Task: estimate the DFT (r2SCAN) result for an O atom (bonded to 2 In and 1 Ga; 3.97 Å from the defect) at interstitial H (charge +1; as a hydroxyl; nearest metals Zn at 2.4 Å, In at 2.7 Å, Zn at 2.9 Å, Ga at 3.0 Å and Zn at 3.0 Å) in amorphous InGaZnO4 (cooled at 3 K/ps) (remark: such values missed their lab check; a learned potential made the glass; includes a lasting rearrangement of the glass).
Answer: quadrupole coupling C_Q of ¹⁷O 5.30 MHz and field-gradient asymmetry η 0.45